Calculated properties

| crystal | space group | method | result |
|---|---|---|---|
| Cd₂HgO₃ | Cc, monoclinic | r2SCAN+D3(BJ) | average nearest-neighbor distance around Hg (CN = 2) 2.108 angstrom; average nearest-neighbor distance around Cd (CN = 2) 2.246 angstrom |
| CaLa4Ag5 | P4/mmm | SG4 | density of electronic states g(E) within roughly 0.4 eV on either side of the Fermi level 0.983 states/eV per atom |